DFT results

MgO (Fm-3m), Nb on Mg's site, charge +1, spin 1, about D4h symmetry; PBEsol on HSE06 geometries; net spin on all the Mg atoms: 0.08 electrons; net spin on all the Nb atoms: 1.42 electrons; net spin on all the O atoms: 0.49 electrons